Simulation summary

Zr-Co-Ga compound ZrCoGa (P-62m), (11-20) facet by r2SCAN meta-GGA → surface energy 2.09 J/m²
hexagonal Si2Y, (10-11) facet by r2SCAN meta-GGA → adsorption energy of whole NH3 in r2SCAN -0.94 eV
Cu2In2S3Te (C2), Mg interstitial defect (Mg_i) by the study of a defect (r2SCAN, against HSE06's band edges) → defect's formation energy in mid-gap, under the growth that favours it 2.17 eV, interstitial's formation energy in mid-gap, from its element -0.13 eV
NaLaTe2 (R-3m) by r2SCAN meta-GGA → volume 35.0 Å³ per atom